crystal  system  functional  remark  harmonic vibrational frequency [cm⁻¹]
(101) surface of α-cristobalite SiO$_{2}$ with 4.9 Q³ silanols/nm²  loss peak (mostly the O-H stretch of OH bonded to Zr; the lower in wavenumber of 2 such) in the infrared difference spectrum (after less before, reacting groups only, field normal to the surface, 20 cm-1 line width) of the step Zr-O-H* + Hf(NMe2)4 → Zr-O-Hf(NMe2)3* + HNMe2 (earlier: ZrCl4 binds at O-H and loses Cl as HCl, then H2O replaces the grafted group's Cl with OH, releasing HCl (three times)), in-plane cell area of 1.6 nm²  r2SCAN+rVV10  such values missed their lab check in r2SCAN+rVV10; the product may have lower forms  3801